| Formula | Space group | System | Functional | Remark | Result |
|---|---|---|---|---|---|
| hydroxylated wurtzite ZnO(0001), with 5.6 bridging OH per nm² | - | In atom (in C6H15InN; bonded to 2 C, and to 2 O of the surface) of the adsorbed product of the step O-H* + InMe2(dmp) → O-InMe(dmp)* + CH4 (dmp = 3-dimethylaminopropyl), coverage 0.92 per nm² | HSE06 ΔSCF on r²SCAN+rVV10 geometries | not checked against measurements; the slab has an unscreened polarization field; the product may have lower forms | core-level In 3d5/2 binding-energy shift (relative to In bonded to 3 C and N in gaseous InMe2(dmp)) -1.78 eV |
| monoclinic ZrO2 | P2_1/c | vacancy–Cl complex (VO–ClO), charge +2, spin 1/2, on the O site with 3 Zr at a mean 2.09 Å and the O site with 3 Zr at a mean 2.09 Å, about C1 symmetry, nucleus: O with 4 Zr at 2.08 to 2.33 Å, 5.63 Å from the atom with the most spin | hybrid DFT (HSE06) | - | a_iso(¹⁷O) -7.67 MHz; ¹⁷O dipolar hyperfine coupling T (A∥ = a_iso + 2T) -1.06 MHz; ¹⁷O quadrupole coupling constant 0.95 MHz; EFG asymmetry (Vxx − Vyy)/Vzz 0.44; Voronoi spin population of the atom 0.008 electrons; s-orbital spin population in the atom's PAW sphere 0.001 electrons |
| cubic Ir | Fm-3m | Co solute atom at the (111) surface, surface: vicinal (332) (unreconstructed), step: B (close-packed, triangular microfacet), terrace width: 12.5 Å, line density: 1 Co/8.1 Å of step, site: substitutional Co_Ir in the step edge | DFT (PBEsol) | converged only to about 0.04 eV | WF shift vs. the pristine surface 0.12 eV |
| amorphous In-Ga-Zn oxide (In:Ga:Zn = 5:1:3) | - | Ga atom (with a share of the trapped electrons; neighbours O at 1.84, 1.92 and 1.98 Å; nearest metal In at 2.86 Å; 1.84 Å from the defect) at an O vacancy holding one H (charge -1; as H on metal; the missing O was bonded to 2 In, 1 Ga and 1 Zn; nearest metals Ga at 1.8 Å, In at 2.1 Å, In at 2.2 Å, Zn at 2.2 Å and In at 3.5 Å) | DFT (r2SCAN) | not checked against measurements; a learned potential made the glass; it may ionize in a larger cell; metals trap two of the electrons, and in HSE06 such forms are almost never as stable as charge +1; without the cell's charged background, about 0.2 eV higher per unit of positive charge; with the core hole its sign may differ | initial-state Ga 1s core-level binding energy shift relative to the Ga average in the defect-free film 0.25 eV; Ga 1s BE shift (initial state only, same atom, defective minus pristine) 0.06 eV |
| fluorinated (-111) surface of monoclinic HfO2 with 18.3 F atoms per nm² | - | C atom (bonded to 3 H and C; C-C 1.53 Å; one of 3 alike) of intact adsorbed Hf(NEtMe)4, at a coverage of 0.76/nm² | HSE06 ΔSCF on r²SCAN+rVV10 geometries | its lab check passed, but had no case like this; the surface is metastable, as it has a lower form; a bond of the surface opens | C 1s binding energy (referenced to the vacuum level of the adsorbate-free surface, calibrated to one measured line) 290.99 eV |
| cubic Ta | Im-3m | Ni substituting for Ta at a ⟨100⟩ edge dislocation, Burgers vector b = ⟨100⟩, ξ = ⟨011⟩, glide on (011), linear defect density of 1 per 9.3 Å | RPBE on PBEsol geometries | the same calculation in r2SCAN missed its lab check | Eb to the dislocation, positive if attractive 1.62 eV |
| beta-Ga2O3 | C2/m | Ca on Ga's site next to Mg on Ga's site, in its lowest form at each charge | DFT (r2SCAN) | the pair may not be bound; not checked against measurements | relaxation volume (charge state -2, electron reservoir at the VBM) 16.6 Å^3; relaxation volume in charge state -2 with the Fermi level at the conduction band minimum 2.1 Å^3; linear strain dependence of the formation energy under in-plane biaxial tension on (001), defect charge -2, Fermi level pinned at the valence band edge -300 meV/%; strain coefficient of the formation energy for uniaxial stress along [100], tension positive, charge state q = -2, EF = VBM -71 meV/% |
| N_Si–H complex near the Si(001)/Si2N2O interface | - | distance from interface 1 into the Si: 3.9 Å | hybrid DFT (HSE06) | one site in one model | total spin magnetization in charge state +2 0.00 μB |
| hexagonal La2O3 | P-3m1 | C on O's site, net spin 1 μB at charge +1 and 2 μB at charge 0, in a metastable form at charge 0 | HSE06 + one-dimensional multiphonon theory | one charge is never the lowest (negative U); from an extrapolated curve; near or past the s-wave limit, so it only shows fast capture; such values missed their lab check badly, and real capture can be far faster | direct multiphonon electron capture cross-section at 300 K, charge state +1 4.5e-14 cm²; direct multiphonon electron capture cross-section at 150 K, charge state +1 8.5e-14 cm²; direct multiphonon electron capture cross-section at 450 K, charge state +1 3e-14 cm²; Cn (300 K, direct multiphonon capture, defect charge q = +1 before capture) 5.2e-07 cm³/s; apparent activation energy for thermally activated electron capture, from σn(T) near 300 K, capture at charge +1 -0.02 eV |
| TiSi | Pnma | Ru migration by the vacancy mechanism, on Ti's site, paired with a vacancy of Ti, axes b < c < a, rich limits set by the pure elements or spontaneous vacancies, ignoring other compounds | RPBE on r²SCAN geometries | the same calculation in r2SCAN missed its lab check; diffusion in real samples may be far faster | Ea for diffusion, equilibrium cv, Ti-rich 5.71 eV; Ea for diffusion, equilibrium cv, Si-rich 4.23 eV |
| SiO2/GaN (polar faces) | - | O atom (bonded to 1 H at 0.97 Å, 1 Si at 1.70 Å and 1 Ga at 1.94 Å; bonded to the added H; 1.1 Å into the amorphous SiO2 from the interface at the Ga face (0001) of GaN) at an O vacancy with added H (charge +3; 1.6 Å into the amorphous SiO2 from the interface at the Ga face (0001) of GaN) in a stack | PBEsol ΔSCF on HSE06 geometries | atoms' shifts narrowly missed their lab check; one small model of the interface; atoms move off their sites; the passivant doesn't stay bonded at the defect | EB(O 1s, with defect) − EB(O 1s, same atom without defect) 4.29 eV; initial-state term of ΔEB(O 1s) relative to the same atom in the defect-free model 3.85 eV; contribution of final-state screening to the oxygen 1s XPS shift compared with the same atom without the defect 0.44 eV |
| amorphous In-Ga-Zn-O (In:Ga:Zn = 3:1:1) | - | Ga atom (neighbours O at 1.88, 1.96, 1.96 and 2.01 Å; H at 1.66 Å; nearest metal In at 2.95 Å; 1.66 Å from the defect) at an O vacancy with one H 2.8 Å away (charge -1; as H on metal; the missing O was bonded to 3 In and 1 Ga; the metals nearest to the vacant site are Ga at 1.4 Å, In at 2.0 Å, In at 2.5 Å, In at 3.6 Å and Ga at 3.9 Å) | r²SCAN ΔSCF | not checked against measurements; a learned potential made the glass; metals trap two of the electrons, and in HSE06 such forms are almost never as stable as charge +1; without the cell's charged background, about 0.2 eV higher per unit of positive charge | Ga 2p core-level binding energy shift relative to the Ga average in the defect-free film -0.23 eV |